DFT results

| Compound | Space group | Case | Method | Remark | Formation energy [eV per atom] | expt. |
|---|---|---|---|---|---|---|
| Co3Cu3In2Bi2 | Pmm2, no. 25 | - | DFT-PBEsol | - | 0.25 | - |
| ZnHg3Te4 | Cm, no. 8 | - | DFT-r2SCAN | doubtful: it includes the strain energy of another functional's geometry | -0.27 | - |
| D019 Ti3Ga | P6_3/mmc, no. 194 | - | revPBE | doubtful: it includes the strain energy of another functional's geometry | -0.29 | - |
| Zr3MoSi4 | Pm, no. 6 | - | DFT-PBE | - | -0.72 | - |
| InGaAl2Sb4 | P3m1, no. 156 | 10% unlike-species pairs, P3m1 ordering | MACE-MPA-0 (machine-learned potential) | - | -0.14 | - |
| HfZrTi2O8 | I-4m2, no. 119 | - | DFT-PBE | - | -3.19 | - |
| Mn2ZrTiO6 | R3, no. 146 | - | DFT (LDA) | doubtful: it includes the strain energy of another functional's geometry | -2.88 | - |
| Sn2ZrTiO6 | R3m, no. 160 | - | DFT-PBEsol | - | -2.46 | - |
| Sr2ZrNbO6 | P4/mmm, no. 123 | - | DFT (LDA) | doubtful: it includes the strain energy of another functional's geometry | -3.51 | - |
| CdZnO2 | Cm, no. 8 | - | BLYP | doubtful: it includes the strain energy of another functional's geometry | -1.50 | - |
| GeCo | Pm-3m, no. 221 | FM ordering | DFT-PBEsol | doubtful: it includes the strain energy of another functional's geometry | -0.06 | - |
| Na3Bi | Fm-3m | - | PBE+D3(BJ) | - | -0.38 | Na3Bi (hexagonal, P63/mmc): formation enthalpy = -45.5 kcal/mol (298 K) |
| CuAgBrI | R3m, no. 160 | - | PBE+D3(BJ) | - | -0.31 | - |
| ScNbSi4 | I4/mmm, no. 139 | - | DFT-PBE | - | -0.18 | - |
| Hg2ZnS2Se | I-4m2 | - | PET-OMAD-S (machine-learned potential) | - | -0.38 | - |
| Gd3ReC7 | Cmcm, no. 63 | - | PBE+U | - | 0.21 | - |
| Sc2InN3 | P-3m1, no. 164 | - | PET-MAD-S 1.6 (machine-learned potential) | - | -1.46 | - |
| Ta2VC3 | P-3m1, no. 164 | - | WC | doubtful: it includes the strain energy of another functional's geometry | -0.58 | - |
| In4PAsSb2 | R3m, no. 160 | - | DFT-r2SCAN | doubtful: it includes the strain energy of another functional's geometry | -0.26 | - |
| Lu6ZnSnC2 | P4/mmm | - | DFT-PBEsol | - | -0.57 | - |
| SrVN2 | P2_1/c, no. 14 | - | WC | doubtful: it includes the strain energy of another functional's geometry | -1.20 | - |
| GeO | Cmce, no. 64 | - | SevenNet-l3i5 (machine-learned potential) | doubtful: it includes the strain energy of another functional's geometry | -0.98 | GeO (phase not stated): formation enthalpy = -62.6 kcal/mol (298.15 K, brown form) |
| Al3Ge | P63/mmc | - | DFT-PBEsol | doubtful: it includes the strain energy of another functional's geometry | 0.09 | - |
| Ge6TeS2Se3 | Cm, no. 8 | - | DFT-PBEsol | doubtful: it relaxed to a cell whose proportions differ from the given one's by over 8% | -0.21 | - |
| Cd3ZnTe4 | Cmmm, no. 65 | - | AM05 | - | -0.18 | - |
| W2Ru3 | R-3m | - | DFT-PBE | - | 0.16 | - |
| NdNi6Cu3Zn2 | P63/mmc | - | DFT-PBE | - | -0.13 | - |
| antifluorite Ir2P | - | - | optB86b-vdW | - | -0.35 | - |
| CdSiCTe | P3m1, no. 156 | - | MACE-MPA-0 (machine-learned potential) | - | 0.59 | - |
| beta-Ag3VO4 | - | - | r²SCAN+D3(BJ)-ATM | doubtful: it includes the strain energy of another functional's geometry | -1.22 | - |
| MnB12C2 | Imma | - | DFT-PBE | - | -0.05 | - |
| GaAlN2 | P3m1 | P3m1 order with 17% unlike pairs | PET-OMat-S (machine-learned potential) | - | -0.99 | - |